formula & system & functional & remark & net Bader charge of the carbon atom in the ground state [e] & Bader charge of C with the core hole (hole charge included) [e] & adsorbate's uptake of Bader electrons in response to core ionisation (overstates the charge transfer) \\
\hline
a-SiO2 with 2.1 OSiMe3/nm² and 2.1 OH/nm² & C atom (in C5H10O2; bonded to 4 C) of reacted tBuCOOH (turned into C6H13O2 (with CH3 from the slab, on Si)), coverage 0.69 per nm² & r2SCAN on r2SCAN+rVV10 geometries & one small patch, and a learned potential made the glass; the surface is metastable, as it has a lower form; other products may be lower & 0.08 & -0.97 & 0.20 \\